crystal  method  shortest bond from adsorbate Ir to surface Ir [Å]  shortest bond from adsorbate C to surface Ir [Å]  C-C bond length within the adsorbate [Å]  longest Ir-C bond length within the adsorbate [Å]  longest C-O bond length within the adsorbate [Å]
Ir(CH2CHCH2)(CO)2 adsorbed on Ir(211)  rev-vdW-DF2  2.73  2.02  1.48  2.14  1.18